Calculated properties

BaRhP (P2$_1$3) / PBEsol, at 300 K with vibrations / atomic volume at 300 K with phonon contributions (PBEsol): 22.37 Å^3/atom